formula & space group & method & result \\
\hline
La₂RhIrP₂O₂ & P4̄m2 & r²SCAN & N(EF) 0.46 per eV per atom \\
NiPd₃Se₈ & C2/m & r²SCAN+rVV10 & dNN(Ni–Se) 2.41 angstrom; dNN(Pd–Se) 2.51 angstrom \\
TbNiBC & P4/nmm & r²SCAN & σ_abs/V for a small spherical nanoparticle in water at λ = 400–700 nm 17 μm²/μm³; σ_abs/V for a small spherical nanoparticle in water at λ = 700–1350 nm 6.1 μm²/μm³ \\
BaInN & C2/m & r²SCAN+rVV10 & nearest-neighbour N–N distance 1.22 angstrom; dNN(Ba–N) 2.72 angstrom; nearest-neighbour In–In distance 2.75 angstrom \\